DFT results

the isolated neutral Cu–Cs diatomic system (lowest state found, head-on (180° c.m. scattering), c.m. energies) was studied in scalar-relativistic r²SCAN (remark: not checked against measurements), where its distance of closest approach (at 1 eV) equals 1.997 Å, its distance of closest approach (at 3 eV) equals 1.853 Å, its distance of closest approach (at 10 eV) equals 1.623 Å, its distance of closest approach (at 30 eV) equals 1.377 Å, its distance of closest approach (at 100 eV) equals 1.103 Å and its distance of closest approach (at 300 eV) equals 0.876 Å.
Within scalar-relativistic ωB97M-V, the isolated neutral Kr–Kr diatomic system (lowest state found, head-on (180° c.m. scattering), c.m. energies) (remark: the same calculation in r2SCAN missed its lab check on noble gases' repulsion below 80 eV) is found to have a distance of closest approach (at 1000 eV) of 0.624 Å and a distance of closest approach (at 3000 eV) of 0.439 Å.